Calculated properties

With r²SCAN+U, we obtain for orthorhombic CdMnO3 (Pnma) (remark: the magnetic order is undecided) a maximum on-site magnetic moment of 2.71 Bohr magnetons, a volume magnetization μ0M of 0.68 T and an E(lowest non-FM order) − E(FM) of 1 meV per magnetic atom. With DFT-r2SCAN, we obtain for monoclinic Co4Si3 (P21) (remark: the magnetic order is undecided) a maximum on-site magnetic moment of 1.34 Bohr magnetons, a volume magnetization μ0M of 0.42 T, a magnitude of the spin polarization at the Fermi level of 20 % and an E(lowest non-FM order) − E(FM) of 1 meV per magnetic atom.